DFT results

Task: estimate the r2SCAN+rVV10//rev-vdW-DF2 result for CHOH adsorbed on Ir(211) precovered with 1.6 acac per nm² (1.82 nm² cell, acac: acetylacetonate) (remark: the same calculation in rev-vdW-DF2 missed its lab check on clean surfaces; the layer has a lower arrangement that the search missed; the search may have missed a lower arrangement of the layer; the clean surface's cell may differ in width).
Answer: coverage-induced change in adsorption energy from the clean surface (positive if weaker) 0.00 eV

Task: estimate the RPBE//rev-vdW-DF2 result for adsorbed SiH₃Cl on the Si-terminated tetragonal-phase MoSi₂(112) slab with a preadsorbed C₆H₆ coverage of 1.8 nm⁻² (simulation cell of 1.65 nm² in the surface plane) (remark: the same calculation in rev-vdW-DF2 missed its lab check on clean surfaces; the clean surface's cell may differ in width).
Answer: coverage-induced change in adsorption energy from the clean surface (positive if weaker) 0.06 eV

Task: estimate the optB88-vdW//rev-vdW-DF2 result for Al(CH₃)₃_ad on the Al₃Sc(111) facet terminated by both Al and Sc and already bearing N(CH₃)₂ at a surface density of 4.3 nm⁻² (simulation cell of 1.16 nm² in the surface plane) (remark: the same calculation in rev-vdW-DF2 missed its lab check on clean surfaces; the surface itself rearranges; it binds differently on the clean surface).
Answer: coverage-induced change in adsorption energy from the clean surface (positive if weaker) 0.05 eV

Task: estimate the RPBE//rev-vdW-DF2 result for Si₂H₆_ad on the NiSi(111) facet terminated by both Ni and Si and already bearing CO at a surface density of 8.6 nm⁻² (simulation cell of 1.16 nm² in the surface plane) (remark: the same calculation in rev-vdW-DF2 missed its lab check on clean surfaces; the surface itself rearranges; an adsorbed state may be short-lived; it binds differently on the clean surface).
Answer: coverage-induced change in adsorption energy from the clean surface (positive if weaker) -0.06 eV

Q: What does optB88-vdW//rev-vdW-DF2 give for Si₂Cl₆ adsorbed on the Si-precovered (13.7 nm⁻²), Co/Si-terminated (100) surface of CoSi (simulation cell of 1.17 nm² in the surface plane) (remark: the same calculation in rev-vdW-DF2 missed its lab check on clean surfaces; an adsorbed state may be short-lived; it binds differently on the clean surface)?
A: The coverage-induced change in adsorption energy from the clean surface (positive if weaker) is 0.99 eV.

Task: estimate the RPBE//rev-vdW-DF2 result for SiH3Cl adsorbed on Ru/Si-terminated CsCl-type RuSi(110) precovered with 3.1 PF3 per nm² (simulation cell of 0.97 nm² in the surface plane) (remark: the same calculation in rev-vdW-DF2 missed its lab check on clean surfaces; it may split as it lands; an adsorbed state may be short-lived).
Answer: coverage-induced change in adsorption energy from the clean surface (positive if weaker) 0.63 eV

Task: estimate the rev-vdW-DF2 result for HCHO adsorbed on the (0001) surface of Ru precovered with 3.1 Me-amd per nm² (1.59 nm² cell, Me-amd: N,N'-dimethylacetamidinate) (remark: this method missed its lab check on clean surfaces; the clean surface's cell may differ in width).
Answer: coverage-induced change in adsorption energy from the clean surface (positive if weaker) 0.21 eV

Task: estimate the RPBE//rev-vdW-DF2 result for Ti(C₆H₆)₂ on C₆H₆-covered C54 TiSi₂(111) (Si-terminated, initially 1.7 C₆H₆/nm²) (simulation cell of 1.82 nm² in the surface plane) (remark: the same calculation in rev-vdW-DF2 missed its lab check on clean surfaces; it binds differently on the clean surface).
Answer: coverage-induced change in adsorption energy from the clean surface (positive if weaker) 0.11 eV

Q: What does rev-vdW-DF2 give for TaF₅ adsorbed on a silicon-terminated TaSi₂(101̄2) slab precovered with 6.5 iodine atoms per nm² (simulation cell of 1.53 nm² in the surface plane) (remark: this method missed its lab check on clean surfaces; the surface itself rearranges; an adsorbed state may be short-lived; the search may have missed a lower arrangement of the layer; it binds differently on the clean surface)?
A: The coverage-induced change in adsorption energy from the clean surface (positive if weaker) is 0.22 eV.

Q: What does RPBE//rev-vdW-DF2 give for SiH2Cl adsorbed on Si-terminated MnP-type RhSi(011) (axes b < a < c) precovered with 4.4 CH2CHCH2 per nm² (simulation cell of 1.58 nm² in the surface plane) (remark: the same calculation in rev-vdW-DF2 missed its lab check on clean surfaces; the layer rearranges into a higher form than its reference, and a lower one may exist; an adsorbed state may be short-lived)?
A: The coverage-induced change in adsorption energy from the clean surface (positive if weaker) is 1.01 eV.

Q: What does r2SCAN+rVV10//rev-vdW-DF2 give for H₂ on the (321) surface of molybdenum precovered with 3.0 (CH₃)₃CN species per nm² (simulation cell of 1.67 nm² in the surface plane) (remark: the same calculation in rev-vdW-DF2 missed its lab check on clean surfaces; the layer rearranges into a higher form than its reference, and a lower one may exist; an adsorbed state may be short-lived; it may split as it lands; the layer has a lower arrangement that the search missed; the search may have missed a lower arrangement of the layer; the clean surface's cell may differ in width)?
A: The coverage-induced change in adsorption energy from the clean surface (positive if weaker) is 0.29 eV.

Task: estimate the r2SCAN+rVV10//rev-vdW-DF2 result for Rh(C₂H₄)₂(acac) adsorbed on Rh(111) precovered with 7.6 O per nm² (1.57 nm² cell, acac: acetylacetonate) (remark: the same calculation in rev-vdW-DF2 missed its lab check on clean surfaces; it may split as it lands; the layer has a lower arrangement that the search missed; the slab's lower magnetic state isn't used; it binds differently on the clean surface).
Answer: coverage-induced change in adsorption energy from the clean surface (positive if weaker) 1.23 eV

Task: estimate the r2SCAN+rVV10//rev-vdW-DF2 result for Al(C₂H₅)₃ adsorbed on Al-terminated θ-CuAl₂(001) precovered with 2.2 hfac per nm² (1.83 nm² cell, hfac: hexafluoroacetylacetonate) (remark: the same calculation in rev-vdW-DF2 missed its lab check on clean surfaces; the layer rearranges into a lower form than its reference; the search may have missed a lower arrangement of the layer; the clean surface's cell may differ in width; it binds differently on the clean surface).
Answer: coverage-induced change in adsorption energy from the clean surface (positive if weaker) 0.58 eV

Q: What does optB88-vdW//rev-vdW-DF2 give for NiCl₂ adsorbed on a silicon-terminated NiSi₂(111) slab precovered with 6.1 iodine atoms per nm² (simulation cell of 1.15 nm² in the surface plane) (remark: the same calculation in rev-vdW-DF2 missed its lab check on clean surfaces; a bond is so stretched that an adsorbate may be little more than its pieces; it may split as it lands)?
A: The coverage-induced change in adsorption energy from the clean surface (positive if weaker) is 0.25 eV.

Task: estimate the r2SCAN+rVV10//rev-vdW-DF2 result for Co(Me-amd)2 adsorbed on Si-terminated CoSi2(111) precovered with 8.1 Cl per nm² (1.49 nm² cell, Me-amd: N,N'-dimethylacetamidinate) (remark: the same calculation in rev-vdW-DF2 missed its lab check on clean surfaces; the surface itself rearranges; includes a transfer of charge that depends on the cell, and is probably overstated; may be bound too weakly, as this method favours another spin; it binds differently on the clean surface).
Answer: coverage-induced change in adsorption energy from the clean surface (positive if weaker) 2.14 eV

Q: What does RPBE//rev-vdW-DF2 give for IrCl₃ adsorbed on an IrSi(011) slab (axes b < a < c), Si-terminated and precovered with 12.7 H per nm² (simulation cell of 1.57 nm² in the surface plane) (remark: the same calculation in rev-vdW-DF2 missed its lab check on clean surfaces; it may split as it lands; a bond is so stretched that an adsorbate may be little more than its pieces; an adsorbed state may be short-lived)?
A: The coverage-induced change in adsorption energy from the clean surface (positive if weaker) is 0.77 eV.

Task: estimate the RPBE//rev-vdW-DF2 result for WCl₆* on Si-terminated tetragonal WSi₂(112) with I* preadsorbed at 4.8 nm⁻² (simulation cell of 1.24 nm² in the surface plane) (remark: the same calculation in rev-vdW-DF2 missed its lab check on clean surfaces; the layer rearranges into a higher form than its reference, and a lower one may exist; an adsorbed state may be short-lived; it binds differently on the clean surface).
Answer: coverage-induced change in adsorption energy from the clean surface (positive if weaker) 2.16 eV

Task: estimate the rev-vdW-DF2 result for Co(acac)2 adsorbed on Al/Co-terminated CoAl(110) precovered with 5.0 CH3 per nm² (1.6 nm² cell, acac: acetylacetonate) (remark: this method missed its lab check on clean surfaces; the program warned about an electronic state; it binds differently on the clean surface).
Answer: coverage-induced change in adsorption energy from the clean surface (positive if weaker) 2.20 eV

Q: What does rev-vdW-DF2 give for Al(CH₃)₂ adsorbed on an aluminum-terminated Al₃Ta(110) slab precovered with 17.2 fluorine atoms per nm² (simulation cell of 1.4 nm² in the surface plane) (remark: this method missed its lab check on clean surfaces; the surface itself rearranges; the layer rearranges into a lower form than its reference; may include a further rebuilding of the surface; the layer is metastable; it binds differently on the clean surface)?
A: The coverage-induced change in adsorption energy from the clean surface (positive if weaker) is -0.60 eV.